formula; space group; system; theory; remark; result; experimental value
AlNi4Y16Zn3; #160; -; DFT (PBE); -; "unit-cell parameter a 9.454 Å; length of lattice vector c 23.09 Å"; -
As5Ga6P; #8; (010) in-plane biaxial strain of -3%, no out-of-plane cell relaxation; DFT (PBEsol); -; theoretical E_gap 0.87 eV; -
AlGa2N3; #36; -1.5% strain applied along the [001] axis; GLLB-SC; -; mh* (harmonic average over directions) 0.608 m_0; -
C6GeSi5; P3m1; -; SOGGA; -; cell volume per atom 10.8 A^3/atom; -
NbCo8; I4/mmm; -; SevenNet-l3i5 (machine-learned potential); -; "elastic tensor component C44 116.5 GPa; Poisson's ratio (Voigt–Reuss–Hill average) 0.329; polycrystalline longitudinal sound velocity 5.654 km/s; transverse wave speed cT in a polycrystalline solid 2.853 km/s; Debye temperature from elastic constants 421.3 K"; -
Ag2Cu7; #71; -; DFT (r2SCAN); -; ΔEf 0.06 eV atom⁻¹; -
FeMnPdRh; #119; at p = 3 GPa; DFT (PBEsol); -; cell volume per atom 13.0 A^3/atom; -
HfN3TaW; #156; -; PET-OMAD-S (machine-learned potential); -; bulk modulus B0 334 GPa; -
scheelite-type CaMoO4; #88; -; DFT (PBEsol); -; static dielectric constant ε0 11.8; static permittivity 10.79
C12H9NOS2; #14; -; rVV10; doubtful: the cell isn't fully relaxed; mh* (harmonic average over directions) 1.867 m_0; -
Cd2Mg4S5Se; #156; +4.5% shear deformation between [11-20] and [0001]; hybrid DFT (HSE06); -; theoretical E_gap 2.28 eV; -
rhombohedral KNbO3; #160; +2.25% shear deformation between [11-20] and [1-100]; DFT (PBEsol); -; electron effective mass 0.57 m_0; -
O3PbTi; #161; -; DFT (r2SCAN); -; "photon energy at which the absorption coefficient reaches 10 μm⁻¹ 3.551 eV; reflectance at 589 nm 22.22 %; optical constant n at 589 nm 2.783; imaginary refractive index (589 nm) 0.000; optical constant n at 193 nm 2.562; imaginary refractive index (193 nm) 1.595"; O3PbTi (tetragonal, P4mm): refractive index 2.75 (at 589 nm)
ordered Rb1.5Na0.5S; #115; lattice fixed to that of Cs3NaS2; PBEsol0; -; theoretical direct band gap 3.221 eV; -
MnNi; #123; lattice fixed to that of MnPd; DFT-LDA; -; "near-Fermi-level density of states (DOS, window half-width ≈ 0.4 eV) 0.949 states/eV per atom; maximum atom-resolved spin moment 3.566 μB"; -
GeOPb3; #221; lattice fixed to that of Pb3SiO; PBEsol+SOC; -; near-Fermi-level density of states (DOS, window half-width ≈ 0.2 eV) 0.260 states/eV per atom; -